{"compound": "zirconium diphosphide", "space_group": "#62", "method": "r²SCAN", "total magnetic moment per atom [Bohr magnetons per atom]": 0.00}
{"compound": "Ca4N2S", "space_group": "#62", "method": "r2SCAN+rVV10", "total magnetic moment per atom [Bohr magnetons per atom]": 0.00}
{"compound": "LiMgPtGe", "space_group": "F-43m", "method": "r²SCAN", "total magnetic moment per atom [Bohr magnetons per atom]": 0.00}
{"compound": "GaCdCuS3", "space_group": "#20", "method": "r2SCAN+rVV10", "total magnetic moment per atom [Bohr magnetons per atom]": 0.00}
{"compound": "Li2Cs2GeO4", "space_group": "#2", "method": "r²SCAN", "total magnetic moment per atom [Bohr magnetons per atom]": 0.00}
{"compound": "LiGaO2", "space_group": "Pna21", "method": "r²SCAN", "total magnetic moment per atom [Bohr magnetons per atom]": 0.00}
{"compound": "BaBS3", "space_group": "#14", "method": "r²SCAN", "total magnetic moment per atom [Bohr magnetons per atom]": 0.00}
{"compound": "NaRbS", "space_group": "#129", "method": "r²SCAN", "total magnetic moment per atom [Bohr magnetons per atom]": 0.00}
{"compound": "Pb3GeO5", "space_group": "#4", "method": "r2SCANh", "total magnetic moment per atom [Bohr magnetons per atom]": 0.00}
{"compound": "Cu2BeSiTe4", "space_group": "I-4", "method": "r²SCAN", "total magnetic moment per atom [Bohr magnetons per atom]": 0.00}
{"compound": "β-molybdenum monoboride", "space_group": "#63", "method": "r²SCAN", "total magnetic moment per atom [Bohr magnetons per atom]": 0.00}
{"compound": "Sc4SbS3", "space_group": "#65", "method": "r²SCAN", "total magnetic moment per atom [Bohr magnetons per atom]": 0.00}
{"compound": "Li2CdSiS4", "space_group": "Pmn21", "method": "r²SCAN", "total magnetic moment per atom [Bohr magnetons per atom]": 0.00}
{"compound": "Mo2Si", "space_group": "#140", "method": "r²SCAN", "total magnetic moment per atom [Bohr magnetons per atom]": 0.00}
{"compound": "Bi2K2O5", "space_group": "#46", "method": "r2SCAN+rVV10", "total magnetic moment per atom [Bohr magnetons per atom]": 0.00}
{"compound": "Ni6Sc2B", "space_group": "#225", "method": "r²SCAN", "remark": "the magnetic order is undecided", "total magnetic moment per atom [Bohr magnetons per atom]": 0.09}